First-principles data

[r2SCAN] Y5PdS4 [C2/m]: Re ε_r at 633 nm wavelength = -5.1, imaginary relative permittivity (2nk) at 633 nm = 8.6
[r2SCAN] orthorhombic YPd4Au3 [Pmma]: Re ε_r at 633 nm wavelength = -4.1, imaginary relative permittivity (2nk) at 633 nm = 18
[r2SCAN] rhombohedral Sr4Pt2Cu [R-3m]: Re ε_r at 633 nm wavelength = 2.7, imaginary relative permittivity (2nk) at 633 nm = 11
[r2SCAN] monoclinic Y4PtAsSe2 [P2/m]: Re ε_r at 633 nm wavelength = 5.4, imaginary relative permittivity (2nk) at 633 nm = 2.8
[r2SCAN] tetragonal Sr2CaAg4Zn3 [P-4m2]: Re ε_r at 633 nm wavelength = -13, imaginary relative permittivity (2nk) at 633 nm = 9.8
[r2SCAN] monoclinic Sc3Ir7Si4 [C2/m]: Re ε_r at 633 nm wavelength = 3.5, imaginary relative permittivity (2nk) at 633 nm = 21
[r2SCAN] hexagonal Hf4CuGaC2 [P-6m2]: Re ε_r at 633 nm wavelength = -0.97, imaginary relative permittivity (2nk) at 633 nm = 13
[r2SCAN] trigonal RhPdBi2 [P-3m1]: Re ε_r at 633 nm wavelength = -11, imaginary relative permittivity (2nk) at 633 nm = 17
[r2SCAN] cubic K3Hg4F12 [Im-3]: Re ε_r at 633 nm wavelength = 1.8, imaginary relative permittivity (2nk) at 633 nm = 0.07
[r2SCAN] tetragonal La2PtCu4Ge3 [P-4m2]: Re ε_r at 633 nm wavelength = -4.4, imaginary relative permittivity (2nk) at 633 nm = 17
[r2SCAN] cubic Co2ZrAl [Fm-3m]: Re ε_r at 633 nm wavelength = 10, imaginary relative permittivity (2nk) at 633 nm = 18
[r2SCAN] tetragonal Zr12TiIn3 [P4/mmm]: Re ε_r at 633 nm wavelength = -4.6, imaginary relative permittivity (2nk) at 633 nm = 22